First-principles data

| Formula | Symmetry | Case | experiment | Theory | Remark | Result |
|---|---|---|---|---|---|---|
| Cs2NaTaTe4 | P-1 | - | - | DFT-HSE06 | - | theoretical energy gap 2.23 eV |
| NaCuHgHfO4 | P2/c, monoclinic | - | - | DFT-r2SCAN | - | bulk elastic modulus 71 GPa |
| kesterite-type Cu2ZnSiS4 | - | - | - | DFT-r2SCAN | - | r2SCAN electronic dielectric constant 6.82 |
| NbMoSi | P-62m | - | - | DFT-r2SCAN | - | total magnetic moment per atom 0.00 Bohr magnetons per atom |
| KYMnO4 | Pbcm | - | - | DFT-r2SCAN | - | average volume per atom 12.7 Å^3/atom |
| Zr5Ge2Si | I4/mcm, tetragonal | - | - | DFT-r2SCAN | - | bulk elastic modulus 130 GPa |
| Mg4Ti3N6 | R-3m, rhombohedral | - | - | DFT-r2SCAN | - | energy above the lowest-energy combination of other phases 24 meV/atom; DOS at E_F 0.14 per eV per atom |
| Hf2Sb | I4/mmm | neutral Hf vacancy | - | DFT-r2SCAN | - | vacancy-induced Δμ_tot 0.00 μ_B |
| Ce11BiO24 | P-3m1, trigonal | - | - | DFT-r2SCAN | the magnetic order is undecided | highest magnetic moment on any atom 0.13 μ_B; magnetization 0.02 T |
| BiTi6S13Cl | P3, trigonal | - | - | HSE06+D3 | - | ρ 3.90 g/cm3 |
| LiMg2Hf9N12 | P-3m1 | - | - | DFT-r2SCAN | - | ΔH_f -1.83 eV atom⁻¹ |
| La2YThN4 | P2/c, monoclinic | - | - | DFT-r2SCAN | - | theoretical energy gap 0.00 eV |
| NiPd5 | Cmmm, orthorhombic | (151) slab | - | DFT-r2SCAN | - | E_vac − E_F 4.86 eV |
| β-SnSe | Cmcm, orthorhombic | - | SnSe (Pnma): density = 6.18 g/cm³ (theoretical (fully dense) density) | optB86b-vdW | - | ρ 6.18 g/cm3; energy above the lowest-energy combination of other phases -82 meV/atom |
| W3Co2SiC | Fd-3m, cubic | (311) slab | - | DFT-r2SCAN | - | surface formation energy 3.23 J/m^2 |
| Pd5Cd | C2/m, monoclinic | - | - | DFT-r2SCAN | - | average volume per atom 15.6 Å^3/atom |